compound; symmetry; case; theory; defect formation energy [eV]
gadolinium pyrogermanate; C2/m; neutral O-site vacancy (V_O), O-rich; DFT-HSE06; 3.75
fergusonite lutetium niobate; C2/c; neutral O-site vacancy (V_O), O-rich; DFT-r2SCAN; 6.08
Cs2Cd3S4; Ibam; neutral Cd-site vacancy (V_Cd), Cd-rich; DFT-r2SCAN; 2.06
barium zincate; P3121; neutral O-site vacancy (V_O), O-rich; DFT-HSE06; 4.49